r2SCAN predicts that Al3FeSr (Pm-3m) has a closest Fe–Al contact distance of 2.31 Å and a closest Sr–Al contact distance of 3.27 Å. r2SCAN gives RhMnBaAs2 (I-4m2) a closest Mn–As contact distance of 2.48 Å, a closest Rh–As contact distance of 2.48 Å and a closest Ba–As contact distance of 3.44 Å.